Simulation summary

We ran HSE06 ΔSCF on r2SCAN geometries on an In atom (neighbours O at 2.07, 2.14, 2.15, 2.29 and 2.38 Å; H at 1.89 Å; nearest metal Zn at 2.93 Å; 1.89 Å from the defect) at interstitial H (charge -1; as H on metal; nearest metals In at 1.9 Å, In at 2.0 Å, In at 2.7 Å, Zn at 2.9 Å and In at 3.2 Å) in amorphous 3:1:1 indium-gallium-zinc oxide (remark: not checked against measurements; a learned potential made the glass; usually not the lowest form at this charge; includes a lasting rearrangement of the glass; without the cell's charged background, about 0.2 eV higher per unit of positive charge) and found that its In 3d core-level shift (CLS) from the mean In binding energy in the pristine film is -0.16 eV.

We ran HSE06 ΔSCF on r2SCAN geometries on an In atom (with a share of the trapped electrons; neighbours O at 2.06, 2.14 and 2.25 Å; nearest metal Ga at 2.68 Å; 2.27 Å from the defect) at an O vacancy (charge 0; the missing O was bonded to 1 In, 1 Ga and 2 Zn; nearest metals Ga at 1.8 Å, In at 2.3 Å, Zn at 2.5 Å, Zn at 2.5 Å and Zn at 3.2 Å) in InGaZnO4 in the amorphous state (remark: not checked against measurements; a learned potential made the glass) and found that its In 3d core-level shift (CLS) from the mean In binding energy in the pristine film is 0.07 eV.